Computed values

Calculations on an O atom (bonded to 1 In, 1 Ga and 1 Zn; 3.40 Å from the defect) at an O vacancy with one H 3.5 Å away (charge -1; as H on metal; the missing O was bonded to 3 In and 1 Zn; the metals nearest to the vacant site are Zn at 1.5 Å, Zn at 1.7 Å, Zn at 1.8 Å, Zn at 2.4 Å and Zn at 3.2 Å) in InGaZnO₄ in the amorphous phase with r²SCAN (remark: not checked against measurements; a learned potential made the glass; metals trap two of the electrons, and in HSE06 such forms are almost never as stable as charge +1; includes a lasting rearrangement of the glass; without the cell's charged background, about 0.2 eV higher per unit of positive charge; with the core hole its sign may differ) yield an initial-state chemical shift of the O 1s binding energy from its mean in the defect-free film of -0.28 eV and a change in the atom's initial-state O 1s binding energy on introducing the defect of -0.06 eV.

With r²SCAN, we obtain for an O atom (bonded to 3 In; 3.81 Å from the defect) at interstitial H (charge +1; as a hydroxyl; nearest metals Zn at 2.4 Å, Ga at 2.5 Å, Zn at 2.5 Å, In at 2.9 Å and In at 3.1 Å) in amorphous In-Ga-Zn oxide (In:Ga:Zn = 3:2:1) (remark: not checked against measurements; a learned potential made the glass; without the cell's charged background, about 0.2 eV higher per unit of positive charge; with the core hole its sign may differ) an initial-state chemical shift of the O 1s binding energy from its mean in the defect-free film of -1.05 eV and a change in the atom's initial-state O 1s binding energy on introducing the defect of 0.11 eV.

With r²SCAN, we obtain for an O atom (bonded to 2 Ga and 1 Zn; 2.75 Å from the defect) at interstitial H (charge -1; as H on metal; nearest metals Ga at 1.7 Å, Zn at 1.7 Å, Ga at 3.0 Å, Ga at 3.1 Å and Ga at 3.2 Å) in Ga-Zn-O in the amorphous phase (Ga:Zn at. ratio 5:1) (remark: not checked against measurements; a learned potential made the glass; usually not the lowest form at this charge; includes a lasting rearrangement of the glass; without the cell's charged background, about 0.2 eV higher per unit of positive charge; with the core hole its sign may differ) an initial-state chemical shift of the O 1s binding energy from its mean in the defect-free film of -0.48 eV and a change in the atom's initial-state O 1s binding energy on introducing the defect of -0.31 eV.

Calculations on an O atom (bonded to 3 Ga; 3.46 Å from the defect) at interstitial H (charge -1; as a hydroxyl; nearest metals Ga at 2.4 Å, Zn at 2.5 Å, Zn at 2.7 Å, Ga at 3.2 Å and Ga at 3.2 Å) in amorphous Ga-Zn oxide (Ga:Zn = 2:1) with r²SCAN (remark: not checked against measurements; a learned potential made the glass; metals trap two of the electrons; without the cell's charged background, about 0.2 eV higher per unit of positive charge; with the core hole its sign may differ) yield an initial-state chemical shift of the O 1s binding energy from its mean in the defect-free film of 0.85 eV and a change in the atom's initial-state O 1s binding energy on introducing the defect of -0.05 eV.

With r²SCAN, we obtain for an O atom (bonded to 4 Zn; 2.58 Å from the defect) at an O vacancy holding two H (charge +2; as one H on metal and a hydroxyl; the missing O was bonded to 4 Zn; nearest metals Zn at 1.9 Å, Zn at 2.0 Å, Zn at 2.2 Å, Zn at 2.4 Å and Zn at 2.7 Å) in In-Zn-O in the amorphous phase (In:Zn at. ratio 1:5) (remark: not checked against measurements; a learned potential made the glass; without the cell's charged background, about 0.2 eV higher per unit of positive charge; with the core hole its sign may differ) an initial-state chemical shift of the O 1s binding energy from its mean in the defect-free film of 0.19 eV and a change in the atom's initial-state O 1s binding energy on introducing the defect of 0.12 eV.

Calculations on an O atom (bonded to 2 Ga and 1 Zn; 3.86 Å from the defect) at interstitial H (charge -1; as H on metal; nearest metals Zn at 1.7 Å, Zn at 1.8 Å, Zn at 2.3 Å, Zn at 2.4 Å and Zn at 2.7 Å) in Ga-Zn-O in the amorphous phase (Ga:Zn at. ratio 1:1) with r²SCAN (remark: not checked against measurements; a learned potential made the glass; usually not the lowest form at this charge; includes a lasting rearrangement of the glass; without the cell's charged background, about 0.2 eV higher per unit of positive charge; with the core hole its sign may differ) yield an initial-state chemical shift of the O 1s binding energy from its mean in the defect-free film of -0.21 eV and a change in the atom's initial-state O 1s binding energy on introducing the defect of -0.21 eV.

Calculations on an O atom (bonded to 2 In, 1 Ga and 1 Zn; 3.04 Å from the defect) at interstitial H (charge -1; as H on metal; nearest metals Zn at 1.7 Å, In at 1.8 Å, In at 2.8 Å, In at 2.8 Å and Ga at 3.4 Å) in amorphous In-Ga-Zn-O (In:Ga:Zn = 3:1:2) with r²SCAN (remark: not checked against measurements; a learned potential made the glass; usually not the lowest form at this charge; without the cell's charged background, about 0.2 eV higher per unit of positive charge; with the core hole its sign may differ) yield an initial-state chemical shift of the O 1s binding energy from its mean in the defect-free film of -0.39 eV and a change in the atom's initial-state O 1s binding energy on introducing the defect of -0.17 eV.

With r²SCAN, we obtain for an O atom (bonded to 1 In, 1 Ga and 1 Zn; 3.10 Å from the defect) at an O vacancy holding two H (charge 0; as two H on metals; the missing O was bonded to 2 Ga and 1 Zn; nearest metals Ga at 1.7 Å, Zn at 2.6 Å, Ga at 2.6 Å, Ga at 3.1 Å and Ga at 3.1 Å) in amorphous In-Ga-Zn-O (In:Ga:Zn = 1:2:1) (remark: not checked against measurements; a learned potential made the glass; includes a lasting rearrangement of the glass; with the core hole its sign may differ) an initial-state chemical shift of the O 1s binding energy from its mean in the defect-free film of -1.09 eV and a change in the atom's initial-state O 1s binding energy on introducing the defect of -0.40 eV.

With r²SCAN, we obtain for an O atom (neighbours Zn at 1.95 Å (which has 4 O), Zn at 1.95 Å (4 O), Zn at 1.99 Å (3 O), Zn at 2.06 Å (4 O); 2.98 Å from the defect) at an O vacancy (charge 0; the missing O was bonded to 1 Ga and 2 Zn; nearest metals Zn at 1.3 Å, Ga at 1.6 Å, Zn at 1.7 Å, Zn at 3.4 Å and Ga at 3.5 Å) in Ga-Zn-O in the amorphous phase (Ga:Zn at. ratio 1:2) (remark: not checked against measurements; a learned potential made the glass; with the core hole its sign may differ) an initial-state chemical shift of the O 1s binding energy from its mean in the defect-free film of -0.70 eV and a change in the atom's initial-state O 1s binding energy on introducing the defect of -0.35 eV.

With r²SCAN, we obtain for an O atom (bonded to 3 In and 1 Zn; 3.17 Å from the defect) at an O vacancy (charge +2; the missing O was bonded to 2 In and 1 Zn; nearest metals In at 2.2 Å, In at 2.3 Å, Zn at 2.5 Å, Zn at 2.9 Å and Ga at 3.5 Å) in amorphous In-Ga-Zn oxide (In:Ga:Zn = 2:1:2) (remark: not checked against measurements; a learned potential made the glass; without the cell's charged background, about 0.2 eV higher per unit of positive charge; with the core hole its sign may differ) an initial-state chemical shift of the O 1s binding energy from its mean in the defect-free film of 0.28 eV and a change in the atom's initial-state O 1s binding energy on introducing the defect of 0.38 eV.

With r²SCAN, we obtain for an O atom (bonded to 3 Ga; 2.84 Å from the defect) at interstitial H (charge -1; as H on metal; nearest metals Ga at 1.5 Å, Ga at 2.7 Å, Ga at 2.9 Å, In at 3.2 Å and Ga at 3.3 Å) in amorphous In-Ga oxide (In:Ga = 1:5) (remark: not checked against measurements; a learned potential made the glass; usually not the lowest form at this charge; includes a lasting rearrangement of the glass; without the cell's charged background, about 0.2 eV higher per unit of positive charge; with the core hole its sign may differ) an initial-state chemical shift of the O 1s binding energy from its mean in the defect-free film of 0.00 eV and a change in the atom's initial-state O 1s binding energy on introducing the defect of -0.10 eV.

Calculations on an O atom (bonded to 3 Ga; 3.10 Å from the defect) at an O vacancy with one H 2.3 Å away (charge -1; as H on metal; the missing O was bonded to 3 Ga; the metals nearest to the vacant site are Ga at 1.0 Å, Ga at 1.7 Å, Ga at 3.0 Å, Ga at 3.5 Å and Ga at 3.6 Å) in Ga₂O₃ in the amorphous phase with r²SCAN (remark: not checked against measurements; a learned potential made the glass; metals trap two of the electrons; includes a lasting rearrangement of the glass; without the cell's charged background, about 0.2 eV higher per unit of positive charge; with the core hole its sign may differ) yield an initial-state chemical shift of the O 1s binding energy from its mean in the defect-free film of -0.36 eV and a change in the atom's initial-state O 1s binding energy on introducing the defect of -0.35 eV.